gas-phase protonolysis TS for TaBr5 + CH3CH2OH → Ta(CH3CH2O)Br4 + HBr, via the spin-singlet route by ωB97X-D3(BJ) -> interatomic distance R(Ta-Br) of the cleaving bond 2.84 Å, MBO of the breaking Ta–Br bond 0.49, interatomic distance R(H-O) of the cleaving bond 1.44 Å, MBO of the breaking H–O bond 0.20, length of the forming Ta–O bond 1.97 Å, MBO of the forming Ta–O bond 0.89